chalcostibite CuS2Sb (Pnma), -2.4% biaxial strain in the (001) plane by DD-r2SCANH → computed energy band gap 1.66 eV; vs expt.: CuS2Sb (Pnma): optical gap 1.5 eV (surface oxidised to antimony oxide, optical measurements)
gamma2′-AuCd by vdW-DF3-opt1 → computed energy band gap 0.00 eV